We ran r²SCAN on SrPd3Be2 [P6/mmm, hexagonal] and found that its electrons per atom (filled shells, Pd 4d) is 9.3 and its band centre from the Fermi level (filled shells, Pd 4d) is -3.46 eV.
We ran r²SCAN on CoNi2Pt [Pmm2, orthorhombic] and found that its electrons per atom (filled shells, Co 3d) is 7.7, its band centre from the Fermi level (filled shells, Co 3d) is -2.90 eV, its electrons per atom (filled shells, Ni 3d) is 8.8, its band centre from the Fermi level (filled shells, Ni 3d) is -2.22 eV, its electrons per atom (filled shells, Pt 5d) is 9.0 and its band centre from the Fermi level (filled shells, Pt 5d) is -4.03 eV.
When Sr4PdGa3 [Pmm2] is calculated with r²SCAN, the electrons per atom (filled shells, Pd 4d) is 9.5, the band centre from the Fermi level (filled shells, Pd 4d) is -3.05 eV, the electrons per atom (filled shells, Ga 4s) is 1.4, the band centre from the Fermi level (filled shells, Ga 4s) is -5.96 eV, the electrons per atom (filled shells, Ga 4p) is 2.9 and the band centre from the Fermi level (filled shells, Ga 4p) is -1.50 eV.
We ran r²SCAN on HgCo(SCN)4 [I-4, tetragonal] and found that its electrons per atom (filled shells, N 2p) is 3.8, its band centre from the valence band top (filled shells, N 2p) is -4.36 eV, its electrons per atom (filled shells, S 3p) is 4.3 and its band centre from the valence band top (filled shells, S 3p) is -2.77 eV.
We ran r²SCAN on spinel CdGa2O4 and found that its electrons per atom (filled shells, Cd 4d) is 9.9, its band centre from the valence band top (filled shells, Cd 4d) is -5.92 eV, its electrons per atom (filled shells, Ga 4s) is 0.5, its band centre from the valence band top (filled shells, Ga 4s) is -5.19 eV, its electrons per atom (filled shells, Ga 4p) is 0.7 and its band centre from the valence band top (filled shells, Ga 4p) is -3.08 eV.
We ran r2SCAN+rVV10 on Cs3As2Br6Cl3 [P-3m1] and found that its electrons per atom (filled shells, Cs 5p) is 6.0, its band centre from the valence band top (filled shells, Cs 5p) is -6.96 eV, its electrons per atom (filled shells, As 4s) is 1.9, its band centre from the valence band top (filled shells, As 4s) is -9.64 eV, its electrons per atom (filled shells, As 4p) is 2.4 and its electrons per atom (filled shells, Br 4p) is 5.4.
We ran r²SCAN on BaPd5Bi2 [Immm, orthorhombic] and found that its electrons per atom (filled shells, Ba 5p) is 6.0, its band centre from the Fermi level (filled shells, Ba 5p) is -13.54 eV, its electrons per atom (filled shells, Pd 4d) is 9.4, its band centre from the Fermi level (filled shells, Pd 4d) is -2.62 eV, its electrons per atom (filled shells, Bi 6s) is 1.7 and its band centre from the Fermi level (filled shells, Bi 6s) is -11.36 eV.
When C20H14I2N4O2 [P-1, triclinic] is calculated with r2SCAN+rVV10, the electrons per atom (filled shells, C 2p) is 2.7, the band centre from the valence band top (filled shells, C 2p) is -5.39 eV, the electrons per atom (filled shells, H 1s) is 0.7, the band centre from the valence band top (filled shells, H 1s) is -6.75 eV, the electrons per atom (filled shells, O 2p) is 4.7 and the band centre from the valence band top (filled shells, O 2p) is -4.17 eV.
When HgN2Br2 [C2/m] is calculated with r2SCAN+rVV10, the electrons per atom (filled shells, Hg 5d) is 9.9, the band centre from the valence band top (filled shells, Hg 5d) is -5.51 eV, the electrons per atom (filled shells, N 2p) is 3.0, the band centre from the valence band top (filled shells, N 2p) is -4.64 eV, the electrons per atom (filled shells, Br 4p) is 5.5 and the band centre from the valence band top (filled shells, Br 4p) is -1.37 eV.
We ran r²SCAN on CoNi4Ir [P-1, triclinic] and found that its electrons per atom (filled shells, Co 3d) is 7.7, its band centre from the Fermi level (filled shells, Co 3d) is -3.04 eV, its electrons per atom (filled shells, Ni 3d) is 8.8, its band centre from the Fermi level (filled shells, Ni 3d) is -2.35 eV, its electrons per atom (filled shells, Ir 5d) is 8.1 and its band centre from the Fermi level (filled shells, Ir 5d) is -3.67 eV.
We ran r2SCAN+U+rVV10 on MnSb2F8 [C2/m, monoclinic] and found that its electrons per atom (filled shells, F 2p) is 5.6 and its band centre from the valence band top (filled shells, F 2p) is -4.44 eV.
We ran r²SCAN on K2B12F12·4H2O [P-1, triclinic] and found that its electrons per atom (filled shells, K 3p) is 6.0, its band centre from the valence band top (filled shells, K 3p) is -11.46 eV, its electrons per atom (filled shells, H 1s) is 0.3, its band centre from the valence band top (filled shells, H 1s) is -7.02 eV, its electrons per atom (filled shells, B 2p) is 1.8 and its band centre from the valence band top (filled shells, B 2p) is -4.77 eV.
We ran r2SCAN+rVV10 on CsMnZrS3 [Cmcm, orthorhombic] and found that its electrons per atom (filled shells, Cs 5p) is 6.0, its band centre from the Fermi level (filled shells, Cs 5p) is -9.66 eV, its electrons per atom (filled shells, Mn 3d) is 5.5, its band centre from the Fermi level (filled shells, Mn 3d) is -3.35 eV, its electrons per atom (filled shells, Zr 4d) is 2.8 and its electrons per atom (filled shells, S 3p) is 4.9.
When Na2CaZrO4 [P2/m, monoclinic] is calculated with r²SCAN, the electrons per atom (filled shells, Zr 4d) is 1.8, the band centre from the valence band top (filled shells, Zr 4d) is -2.62 eV, the electrons per atom (filled shells, O 2p) is 5.2 and the band centre from the valence band top (filled shells, O 2p) is -1.53 eV.
When FrK2Br3 [P-3m1] is calculated with r2SCAN+rVV10, the electrons per atom (filled shells, K 3p) is 6.0, the band centre from the valence band top (filled shells, K 3p) is -11.46 eV, the electrons per atom (filled shells, Br 4p) is 5.8 and the band centre from the valence band top (filled shells, Br 4p) is -0.46 eV.
When BaThSb2 [R-3m, rhombohedral] is calculated with r2SCAN+rVV10, the electrons per atom (filled shells, Ba 5p) is 6.0, the band centre from the valence band top (filled shells, Ba 5p) is -13.26 eV, the electrons per atom (filled shells, Th 6d) is 2.5, the electrons per atom (filled shells, Th 5f) is 0.5, the band centre from the valence band top (filled shells, Th 5f) is -0.91 eV and the electrons per atom (filled shells, Sb 5s) is 1.6.
When Mg14CoMnO16 [Pmmm, orthorhombic] is calculated with r2SCAN+U, the electrons per atom (filled shells, Co 3d) is 7.2, the band centre from the valence band top (filled shells, Co 3d) is -3.42 eV, the electrons per atom (filled shells, Mn 3d) is 5.2, the band centre from the valence band top (filled shells, Mn 3d) is -2.59 eV, the electrons per atom (filled shells, O 2p) is 5.5 and the band centre from the valence band top (filled shells, O 2p) is -3.99 eV.
We ran r²SCAN on Nb4MoIr5 [P4/mmm, tetragonal] and found that its electrons per atom (filled shells, Nb 4d) is 4.2, its band centre from the Fermi level (filled shells, Nb 4d) is -2.68 eV, its electrons per atom (filled shells, Mo 4d) is 5.1, its band centre from the Fermi level (filled shells, Mo 4d) is -2.98 eV, its electrons per atom (filled shells, Ir 5d) is 7.9 and its band centre from the Fermi level (filled shells, Ir 5d) is -3.26 eV.
We ran r²SCAN on Y10Sn3Te3 [P-62m, hexagonal] and found that its electrons per atom (filled shells, Y 4d) is 2.2, its band centre from the Fermi level (filled shells, Y 4d) is -1.93 eV, its electrons per atom (filled shells, Sn 5s) is 1.3, its band centre from the Fermi level (filled shells, Sn 5s) is -7.79 eV, its electrons per atom (filled shells, Sn 5p) is 3.2 and its band centre from the Fermi level (filled shells, Sn 5p) is -2.22 eV.
When La3Ni4Zn2 [C2/m] is calculated with r²SCAN, the electrons per atom (filled shells, Zn 3d) is 9.9 and the band centre from the Fermi level (filled shells, Zn 3d) is -7.27 eV.
When NaLiSeO4 [I-4] is calculated with r²SCAN, the electrons per atom (filled shells, Se 4p) is 1.4, the band centre from the valence band top (filled shells, Se 4p) is -4.76 eV, the electrons per atom (filled shells, O 2p) is 5.0 and the band centre from the valence band top (filled shells, O 2p) is -1.64 eV.
We ran r²SCAN on Cu2GaRuO4 [P-3m1, trigonal] and found that its electrons per atom (filled shells, Ru 4d) is 6.3, its band centre from the valence band top (filled shells, Ru 4d) is -2.82 eV, its electrons per atom (filled shells, O 2p) is 5.0 and its band centre from the valence band top (filled shells, O 2p) is -5.72 eV.
We ran r²SCAN on YNi2In3 [P6/mmm] and found that its electrons per atom (filled shells, Y 4d) is 2.0, its band centre from the Fermi level (filled shells, Y 4d) is -1.88 eV, its electrons per atom (filled shells, Ni 3d) is 9.0, its band centre from the Fermi level (filled shells, Ni 3d) is -1.59 eV, its electrons per atom (filled shells, In 5s) is 1.0 and its band centre from the Fermi level (filled shells, In 5s) is -6.40 eV.
When Cu8ZnIn2 [Immm] is calculated with r²SCAN, the electrons per atom (filled shells, In 5p) is 2.6 and the band centre from the Fermi level (filled shells, In 5p) is -3.63 eV.